DFT results

1. PdNTe in P21/c: r2SCAN+rVV10 bulk modulus 22 GPa
2. TcRb2H9 in P-62m: HSE theoretical band gap 6.04 eV
3. CuPt3Ca3As4 in Pmmm: r²SCAN unscreened plasma energy of free electrons 3.44 eV, least unscreened plasma energy over polarisations 3.24 eV, lowest plasmon 15.83 eV, sunlight absorbed by an opaque piece 53 %, daylight through a 10 nm film 38 %, width of hyperbolic range 0.00 eV
4. PtIrRh6 in P4/mmm: r²SCAN electrons per atom (filled shells, Rh 4d) 8.1, band centre from the Fermi level (filled shells, Rh 4d) -3.13 eV, electrons per atom (filled shells, Ir 5d) 7.7, band centre from the Fermi level (filled shells, Ir 5d) -3.73 eV, electrons per atom (filled shells, Pt 5d) 8.8, band centre from the Fermi level (filled shells, Pt 5d) -3.89 eV
5. CaICl2 in P-1: r2SCAN+rVV10 mean Bader charge (Ca) 1.60 e, mean Bader charge (I) 0.01 e, mean Bader charge (Cl) -0.80 e
6. Ga2Sc4O in I4/mmm: r²SCAN mean Bader basin volume (Sc) 12.2 Å³, mean Bader basin volume (Ga) 34.3 Å³, mean Bader basin volume (O) 11.7 Å³
7. AuFeY2C in P4/mmm: r²SCAN (remark: metallic, and in good metals electrons carry most of the heat) bulk over shear modulus 1.86, longitudinal sound speed 4.87 km/s, transverse sound speed 2.72 km/s, mean sound speed 3.03 km/s, Debye temperature 341 K, minimum lattice thermal conductivity 0.82 W/(m K)
8. Tc2Y2O7 in Fd-3m: r²SCAN energy above hull 0.0 meV/atom, cohesive energy 6.44 eV/atom, density 6.04 g/cm³